* Sn2BiSb (R-3m): r2SCAN+rVV10 states at the Fermi level per eV per atom of its element (Sn 5s) 0.10, states at the Fermi level per eV per atom of its element (Sn 5p) 0.28, states at the Fermi level per eV per atom of its element (Bi 6s) 0.026, states at the Fermi level per eV per atom of its element (Bi 6p) 0.49, states at the Fermi level per eV per atom of its element (Sb 5s) 0.036, states at the Fermi level per eV per atom of its element (Sb 5p) 0.37
* NaTlAl2Cl8 (R-3): r2SCAN+rVV10 nearest neighbours (Al–Cl) 2.14 Å, nearest neighbours (Na–Cl) 2.79 Å, nearest neighbours (Tl–Cl) 3.50 Å
* CuPtIrS4 (Imma): r2SCAN formation energy -0.51 eV/atom
* Sm2Pd2In (P4/mbm): r2SCAN states at the Fermi level 0.54 per eV per atom
* Mg2Ni6C (P4/mmm): r2SCAN net magnetic moment 0.00 μB/atom
* BaYBSe4 (P21/m): r2SCAN+rVV10 hole mass (along b) 0.27 m_e, hole mass (at 2° from [101]) 1.9 m_e, hole mass (at 19° from [10−1]) 2.8 m_e
* Ag4ZnGa4 (I4/mmm): r2SCAN unscreened plasma energy of free electrons 6.72 eV, least unscreened plasma energy over polarisations 5.88 eV, lowest plasmon 11.70 eV, plasmonic quality −ε1/ε2 at 633 nm 1.3, sunlight absorbed by an opaque piece 19 %, daylight through a 10 nm film 15 %
* Y3Co4Si4 (I-43m): r2SCAN states at the Fermi level 0.39 per eV per atom
* LaFeWO6 (Pc): r2SCAN+U bulk modulus 171 GPa
* Pd4Cu3In2 (C2/m): r2SCAN mean Bader charge (Pd) -0.44 e, mean Bader charge (Cu) 0.11 e, mean Bader charge (In) 0.71 e
* Ni2Fe3Sb(PO4)6 (R3): HSE06 theoretical band gap 4.13 eV
* CsPuSnTe3 (P21/m): r2SCAN+rVV10 site moments (Pu) 4.96 μB
* P4O9 (R-3c): r2SCAN+rVV10 mean electron effective mass 4.30 m_e
* FeAlB (Pmma): r2SCAN net magnetic moment 0.22 μB/atom
* AuGaI4 (I-4): r2SCAN shifted to the HSE06 gap + SOC theoretical onset above band gap 0.02 eV, onset of direct absorption at 10 per μm 3.07 eV, direct absorption at 589 nm 0.00 per μm, efficiency of an ideal solar cell 0.5 μm thick by direct absorption 9.9 %
* BaSrGeSe4 (P21/m): r2SCAN+rVV10 distance to the next valence band 0.14 eV